First-principles data

formula & space group & functional & result \\
\hline
chalcopyrite As2CdSn & - & r2SCAN+rVV10 & magnetic moment 0.00 Bohr magnetons per atom \\
AsBiSe3 & P21/c, No. 14 & r2SCAN+D4 & bulk elastic modulus 21 GPa \\
LuO4Pa & P4/mmm, No. 123 & r²SCAN & magnetic moment 0.00 Bohr magnetons per atom \\
CuGe8Ir7 & Pm, No. 6 & r²SCAN & crystallographic density D_x 13.31 g/cm3; decomposition energy (negative if stable) 9 meV atom⁻¹; cohesive energy 5.62 eV/atom; DOS at E_F 0.38 per eV per atom \\